| Crystal | System | Functional | Remark | Calculated change in the band gap (undoped host with as many holes in jellium) [eV] | Optical effective mass (undoped host with as many holes in jellium) [m_e] | Unscreened plasma energy (undoped host with as many holes in jellium) [eV] |
|---|---|---|---|---|---|---|
| Ga-doped SiGe (F-43m, 7.3×10²⁰ cm⁻³, 3.12% of Si sites substituted) | ordered alloy, periodically repeated neutral dopants, lattice constants fixed at the undoped r2SCAN values, no SOC | LAK on r2SCAN geometries | the same calculation in HSE06 missed its lab check | 0.015 | 0.335 | 1.74 |